Computed values

Within r²SCAN, Na3CuH4 in Pmn21, #31 is found to have an electron mass (along c) of 0.50 m_e, an electron mass (along a) of 0.63 m_e and an electron mass (along b) of 1.6 m_e. Within r²SCAN+rVV10, H2BOF3 in P21/c, #14 is found to have an electron mass (at 13° from the normal to the bc plane) of 0.60 m_e, an electron mass (along b) of 0.62 m_e and an electron mass (at 13° from c) of 0.65 m_e. CsKTcI6 in P312, #149 was studied in r²SCAN+rVV10, where its electron mass (in the ab plane) equals 13 m_e and its electron mass (along c) equals 21 m_e. RbBeAsO4 in Pna21, #33 was studied in r²SCAN, where its electron mass (along b) equals 0.50 m_e, its electron mass (along c) equals 0.51 m_e and its electron mass (along a) equals 0.54 m_e.